DFT results

ordered NiGaS₂Br₁.₅Cl₀.₅, free-standing 2D crystal; PET-OMat-S (machine-learned potential); ΔE_f: -0.5 eV per atom
BaTiO3 [Amm2], neutral Ti vacancy, under +2.4% of biaxial strain in the (001) plane, 30-atom cell; HSE06 hybrid DFT; calculated maximum gap around the Fermi energy: 2.864 eV; calculated E_LUMO − E_HOMO: 0.000 eV; total magnetization of the cell: 4 μ_B; maximum atom-resolved spin moment: 0.501 μ_B [experiment: undoped BaTiO3 (perovskite, P4mm): band gap = 3.3 eV (approximate)]
PtSSe [No. 10], substitutional Sb on the Se site, 25% Sb substitution; PBE+D3(BJ); density of states N(E) averaged over approximately E_F ± 0.4 eV: 0.240 states/eV per atom
PdNiAl3 [P3m1]; EAM (force field); elastic stiffness constant C11: 80.69 GPa; elastic stiffness constant C12: 91.81 GPa; elastic stiffness constant C13: 64.89 GPa; elastic stiffness constant C33: 142.4 GPa; elastic stiffness constant C44: 13.74 GPa
ordered Mg₀.₂₅Zn₀.₇₅F₂ [No. 71], neutral vacant Zn site (site 1 of 2), 36-site supercell, all Δμ = 0 relative to the elemental phases; SevenNet-0 (machine-learned potential); formation energy E_f: 7.3 eV
In2GaN3 [C2/m], neutral Ga vacancy, under +2.25% of biaxial strain in the (10-10) plane ({211} on the underlying cubic axes), 24-atom cell, from the pure elements; DFT-LDA; formation energy E_f: 5.1 eV
Si4C3Ge [Amm2], As substituting for Ge, 1 in 4; DFT-LDA (remark: doubtful: it includes the strain energy of another functional's geometry); energy of substitution: -0.4 eV
ordered InP₀.₅As₀.₅ [No. 156], substitutional Ge on the In site (next to 1 As and 3 P), 5.56% Ge substitution; DFT (PBEsol); length of lattice vector a: 4.227 Å; c lattice constant: 6.892 Å; mean dopant-site bond length (CN = 4): 2.460 Å; relative change in mean atomic volume: -0.322 %